Formula & Case & Functional & Remark & ΔE (Pup state minus P_down state) [J/m2] \\
\hline
capacitor at V = 0 (film: wurtzite AlN (0001), both electrodes: TiN (111) with Ti termination) & 8 cation planes thick, rock-salt TiN strained to fit the film, abrupt single-domain model, with 1 N added for each outermost cation at its top interface & PBEsol with a finer k-mesh on r2SCAN+rVV10 geometries & not checked against measurements; an electrode reconstructed & -4.38 \\
wurtzite AlN(0001) sandwiched between short-circuited Ru(0001) electrodes & 8 cation planes thick, hcp Ru strained to fit the film, abrupt single-domain model, with 1/3 H added for each outermost cation at its top interface & PBEsol with a finer k-mesh on r2SCAN+rVV10 geometries & not checked against measurements & -0.38 \\
short-circuited TiC(001)/PbZr0.5Ti0.5O3(001)/TiC(001) heterostructure with PbZr0.5Ti0.5O3 in the tetragonal P4mm phase & 16 cation planes thick, ending in (Zr,Ti)O2 below and PbO above, ordered alloy, rock-salt TiC strained to fit the film, abrupt single-domain model & r2SCAN+rVV10 & not checked against measurements; the electrode is strained by up to 7.7% & 0.39 \\
a shorted capacitor of wurtzite Al0.67Sc0.33N (0001) between Mo(110) electrodes & 8 cation planes thick, ordered alloy with zigzag chains of the rarer cation, bcc Mo strained to fit the film, abrupt single-domain model, with Sc in place of all the outermost cations at its top interface & r2SCAN+rVV10 & not checked against measurements & 0.03 \\
a shorted capacitor of polar (Pca21) Hf0.5Zr0.5O2 (001) between Ta-ended TaN(111) electrodes & 8 cation planes thick, ordered alloy, rock-salt TaN strained to fit the film, abrupt single-domain model, polarization counted from cubic fluorite, with 1/2 O added and 1/2 H added for each outermost cation at its top interface & RPBE on r2SCAN+rVV10 geometries & not checked against measurements; an electrode reconstructed & 0.05 \\
short-circuited Mo(110)/HfO2(001)/Mo(110) capacitor with a polar Pca2_1 film & 8 cation planes thick, bcc Mo strained to fit the film, abrupt single-domain model, polarization counted from cubic fluorite, with 1 O added for each outermost cation at its top interface & r2SCAN+rVV10 & not checked against measurements; an energy is sensitive to the k-mesh & -0.34 \\
ferroelectric o-phase (Pca21) ZrO2 (001) layer between two grounded Ti-terminated TiN (111) contacts & 8 cation planes thick, rock-salt TiN strained to fit the film, abrupt single-domain model, polarization counted from cubic fluorite, with 1/2 O removed for each outermost cation at its top interface & LDA on r2SCAN+rVV10 geometries & not checked against measurements & 0.00 \\
Pca2_1 Hf0.5Zr0.5O2(111) ferroelectric capacitor with Rh(111) electrodes under short-circuit boundary conditions & 6 cation planes thick, ordered alloy, fcc Rh strained to fit the film, abrupt single-domain model, polarization counted from cubic fluorite, with 1/2 N added for each outermost cation at its top interface & PBEsol with a finer k-mesh on r2SCAN+rVV10 geometries & not checked against measurements & -0.22 \\